DFT results

DFT-r2SCAN predicts that monoclinic Al2GaSc3N6 (Cm, No. 8) has a theoretical widest DOS gap near the Fermi level EF of 2.702 eV and a theoretical energy gap between occupied and unoccupied states of 2.702 eV.

PBEsol+SOC gives orthorhombic BiCa2Na3O6 (Fddd, No. 70) a theoretical widest DOS gap near the Fermi level EF of 2.887 eV and a theoretical energy gap between occupied and unoccupied states of 1.758 eV.